With optB88-vdW//rev-vdW-DF2, we obtain for the loss of one Cl atom from adsorbed MoOCl4 to the Mo(110) surface, leaving MoOCl3* and Cl*, at an oxygen precoverage of 6.2 atoms per nm² (lateral cell area: 1.12 nm²) (remark: the same calculation in rev-vdW-DF2 missed its lab check on clean surfaces' barriers; an adsorbed state may be short-lived; it may split as it lands; no saddle, as the path falls straight to the products) a peak energy of the proposed reaction pathway with respect to the adsorbed reactant of 0.11 eV.
Calculations on the reaction Ru(Me-amd)* → Ru* + Me-amd* on Ru(10-15) (Me-amd: N,N'-dimethylacetamidinate) with RPBE//rev-vdW-DF2 (remark: no saddle was found on the path) yield a peak energy of the proposed reaction pathway with respect to the adsorbed reactant of 0.13 eV.